r²SCAN predicts that the Y2Pb3O2(001) surface in I4/mmm (remark: on the Y side of (001), next to Y) has an energy barrier for dissociating gaseous H2 on the surface (r²SCAN) of 0.26 eV, a H2 dissociation TS energy (r2SCAN) of 0.26 eV and a r2SCAN dissociative adsorption energy of H2 (adjacent fragments) of -1.37 eV.
r²SCAN predicts that the (001) surface of Rh7PdZn6Te in P4mm (remark: on the Pd side of (001), with the saddle 0.25 eV below the gas) has an energy barrier for dissociating gaseous H2 on the surface (r²SCAN) of 0 eV.
r²SCAN predicts that the Sc3GaO6(111) surface in Ia-3 (remark: on (111), next to O and Sc) has an energy barrier for dissociating gaseous H2 on the surface (r²SCAN) of 0.48 eV, a r2SCAN activation energy for dissociation of adsorbed H2 of 0.60 eV and a H2 dissociation TS energy (r2SCAN) of 0.48 eV.
r²SCAN gives the VCoSn4(001) surface in P4/nbm (remark: on (001), next to Sn) an energy barrier for dissociating gaseous H2 on the surface (r²SCAN) of 1.3 eV, a r2SCAN activation energy for dissociation of adsorbed H2 of 2.08 eV, a H2 dissociation TS energy (r2SCAN) of 1.30 eV and a r2SCAN dissociative adsorption energy of H2 (adjacent fragments) of 0.69 eV.
r²SCAN gives the BaCdOTe(11-20) surface in R3m (remark: on (11−20), next to Ba and O) an energy barrier for dissociating gaseous H2 on the surface (r²SCAN) of 0.52 eV, a r2SCAN activation energy for dissociation of adsorbed H2 of 0.59 eV and a H2 dissociation TS energy (r2SCAN) of 0.52 eV.
r²SCAN predicts that the ScZrSi3Cl(010) surface in Cmcm (remark: on (010), next to Sc and Si) has an energy barrier for dissociating gaseous H2 on the surface (r²SCAN) of 1.56 eV, a H2 dissociation TS energy (r2SCAN) of 1.56 eV and a r2SCAN dissociative adsorption energy of H2 (adjacent fragments) of 1.56 eV.
r²SCAN gives the Hf5Hg3N3(0001) surface in P3m1 (remark: on the first side of (0001), next to Hg) an energy barrier for dissociating gaseous H2 on the surface (r²SCAN) of 0.94 eV, a r2SCAN dissociative adsorption energy of H2 (adjacent fragments) of 0.44 eV and a H2 dissociation TS energy (r2SCAN) of 0.94 eV.
the study of a molecule's splitting in DFT (r²SCAN, on a path from the gas that only a learned potential relaxed) gives the Ba4Nb2O9(10-10) surface in P321 (remark: on (10−10)) an energy barrier for dissociating gaseous H2 on the surface (r²SCAN) of 0 eV.
r²SCAN predicts that the (2-53) surface of TiZnAl17As19 in P1 (remark: on the second side of (2−53), with the saddle 0.06 eV below the gas) has an energy barrier for dissociating gaseous H2 on the surface (r²SCAN) of 0 eV.
r²SCAN predicts that the Sr4InO5(130) surface in I4 (remark: on (130), with the saddle 0.02 eV below the gas) has an energy barrier for dissociating gaseous H2 on the surface (r²SCAN) of 0 eV.
r²SCAN gives the Ga2V4O9(01-12) surface in P-3c1 (remark: on (01−12), next to O and V) an energy barrier for dissociating gaseous H2 on the surface (r²SCAN) of 0.14 eV, a r2SCAN activation energy for dissociation of adsorbed H2 of 0.46 eV, a H2 dissociation TS energy (r2SCAN) of 0.14 eV and a r2SCAN dissociative adsorption energy of H2 (adjacent fragments) of -0.27 eV.
r²SCAN predicts that the Y3AlBr3(100) surface in Pm-3m (remark: on the Y2AlBr side of (100), nearest to Al and Y) has an energy barrier for dissociating gaseous H2 on the surface (r²SCAN) of 0.2 eV, a r2SCAN activation energy for dissociation of adsorbed H2 of 0.48 eV and a H2 dissociation TS energy (r2SCAN) of 0.20 eV.